| formula | space group | system | theory | remark | result |
|---|---|---|---|---|---|
| amorphous InGaZnO4 of low density (5.53 g/cm³) | - | O atom (bonded to 1 In and 3 Zn; 3.17 Å from the defect) at an O vacancy holding one H (charge +1; as H on metal; the missing O was bonded to 1 Ga and 2 Zn; nearest metals Ga at 1.7 Å, Zn at 1.8 Å, Zn at 2.4 Å, Zn at 3.3 Å and Zn at 3.4 Å) | r²SCAN | such values missed their lab check; a learned potential made the glass | quadrupole coupling C_Q of ¹⁷O 2.96 MHz; field-gradient asymmetry η 0.80 |
| hydroxylated α-cristobalite SiO₂(101) (4.9 OH/nm², single silanols) | - | etch step (*O)3Si(NH2) + H2O(g) → (*O)3Si(OH) + NH3(g) (H2O replacing NH2), cell area 1.63 nm² | HSE06-D3(BJ)//r²SCAN+rVV10 with a ωB97M-V cluster correction | not checked against measurements | adsorption energy before reaction (negative if bound) -0.69 eV; reaction energy (from the separated reactants to the separated products) -0.29 eV; reaction energy (from the separated reactants to the adsorbed products, before desorption) -0.56 eV; desorption energy of the gaseous product 0.27 eV |
| the reaction MoO2(acac)2* + O* → MoO2(CH3C(O)CHC(CH2)O)(acac)* + OH* on Mo(111) | - | acac: acetylacetonate | RPBE//rev-vdW-DF2 | - | activation barrier from the separately adsorbed reactants 0.65 eV |
| amorphous In-Ga-Zn oxide (In:Ga:Zn = 1:3:6) | - | O atom (bonded to 1 Ga and 3 Zn; 3.95 Å from the defect) at interstitial H (charge +1; as a hydroxyl; nearest metals Zn at 2.5 Å, Zn at 2.7 Å, In at 2.7 Å, Zn at 2.7 Å and Ga at 2.8 Å) | r²SCAN | such values missed their lab check; a learned potential made the glass; includes a lasting rearrangement of the glass | quadrupole coupling C_Q of ¹⁷O -3.45 MHz; field-gradient asymmetry η 0.51 |
| the gas-phase reaction ZrCl4(NMe3) → ZrCl4 + NMe3 | - | - | ωB97M-V//PBE0-D3(BJ) | not checked against measurements | bond dissociation enthalpy at 298 K 101.6 kJ/mol; Gibbs energy of reaction at 298 K and 1 bar 51 kJ/mol; Gibbs energy of reaction at 500 K and 1 bar 16 kJ/mol; Gibbs energy of reaction at 700 K and 1 bar -18 kJ/mol |
| monoclinic ordered Hf₀.₅Zr₀.₅O₂ | Pc, monoclinic | Hᵢ-F_O, polar orthorhombic phase, Hf and Zr in alternate (001) planes, charge -1, spin 1/2, on the O site with 1 Hf and 2 Zr at a mean 2.11 Å, about C1 symmetry, nucleus: Zr with 6 O at 2.12 to 2.48 Å, 1 F at 2.15 Å and 1 H at 2.16 Å, with the most spin | r²SCAN on HSE06 geometries | hardly checked against measurements for such a metal; this charge is never the stable one; much of the isotropic part may be the PAW potential's error; the isotropic part is numerically unsure by about 3 MHz; the orbital term is left out, and may be large; the isotropic part lacks core polarization; in a test radical the isotropic part was over 25% off the all-electron value | isotropic ⁹¹Zr hyperfine coupling a 19.1 MHz |
| Ne–Mg pair (neutral atoms, isolated) | - | spin-polarized (unrestricted), lowest state found | scalar-relativistic r²SCAN | - | net number of unpaired spins (0.125 Å apart) 2; net number of unpaired spins (0.15 Å apart) 2; net number of unpaired spins (0.2 Å apart) 2; net number of unpaired spins (0.25 Å apart) 2; net number of unpaired spins (0.3 Å apart) 2; net number of unpaired spins (0.35 Å apart) 2 |
| (2×1)-reconstructed Si(100) carrying one Cl on every dimer atom | - | etch step (*Si)SiCl3 + HCl(g) → *SiH + SiCl4(g) (HCl breaking the last Si-Si back bond; once the site has reacted with 2 HCl), 1.18 nm² supercell | RPBE//r²SCAN+rVV10 | not checked against measurements; includes the strain of a crowded layer | adsorption energy before reaction (negative if bound) 0.08 eV |